Simulation summary

According to TM, Li$_3$SbO$_4$ (lithium orthoantimonate) (I4/mmm) has a hole mass (harmonic mean over directions) of 1.238 m_e.
At the MS-PBEl level, LiLa$_2$O$_3$H (Immm) (+4.5% [100]/[010] shear strain) shows a hole mass (harmonic mean over directions) of 0.971 m_e.
According to PET-OMat-S (machine-learned potential), LaMnPtGe$_2$ (I$\bar{4}$m2) (-2% isotropic strain within the (001) plane) has an energy relative to the unstrained cell of 6.257 meV/atom and a mean in-plane stress, positive in tension of -2.638 GPa.
According to optB88-vdW, RuOCl$_2$ (Immm) (external pressure of 6 GPa) has a volume of 16.5 Å³ per atom.
According to rev-vdW-DF2, Hf$_2$MoSnTe$_6$S$_2$ (P2/m) has a density of states within about 0.4 eV of the Fermi level of 0.528 states/eV per atom, a spin polarisation near the Fermi level of 14.31 % and a largest spin moment on one atom of 1.228 μB.
According to EAM (force field), Co$_4$PdPt (Cm) (remark: without LO-TO splitting) has a highest zone-center phonon frequency of 279 cm⁻¹.
According to PBEsol, CaK2I4 (C2/m) has a lowest optical phonon at the zone centre (negative if imaginary) of 35.21 cm⁻¹.
According to PBEsol, Co3Ni4Pd (P2/m) has a mean distance from the Pd site to its 12 nearest neighbours of 2.531 Å.
According to mBJ, Zn2Ga3AlO8 (R-3m) (+5.4% shear strain between [1-100] and [0001]) has a calculated smallest direct gap of 4.770 eV.
At the MS0 level, BaAu4Sn (F-43m) shows a calculated band gap of 0.00 eV.
According to PBEsol, Ga2Al2NAs3 (P-4m2) (+2.25% biaxial strain in the (001) plane, other dimensions held) has a calculated smallest direct gap of 0.362 eV.
At the r²SCAN level, SrAl$_2$S$_4$ (strontium thioaluminate) (I422) shows a calculated band gap of 4.34 eV.